Computed values

According to r²SCAN, Fe₃Zn (space group Cmmm) has a modulus of rigidity of 67 GPa and a Young's modulus (Y) of 177 GPa.
According to r2SCAN+U, Li₄Al₃Cr₃Sb₂O₁₆ (space group Cm) has a modulus of rigidity of 99 GPa and a Young's modulus (Y) of 249 GPa.
At the r²SCAN level, Cr3Si-type V₃As shows a modulus of rigidity of 117 GPa and a Young's modulus (Y) of 297 GPa.
According to r²SCAN, cubic Laves phase YRh₂ has a modulus of rigidity of 66 GPa and a Young's modulus (Y) of 175 GPa.